cubic antiperovskite Ca3GeO, Cu incorporated on the Ca sublattice (CuCa), 1 in 21 by HSE06 hybrid DFT (remark: doubtful: it includes the strain energy of another functional's geometry) -> ΔE_sub 2.86 eV
Ag1 Ba4 Zn1 (No. 123), Cd incorporated on the Zn sublattice (CdZn), 1 in 4 by vdW-DF2 (remark: doubtful: it includes the strain energy of another functional's geometry) -> ΔE_sub -0.09 eV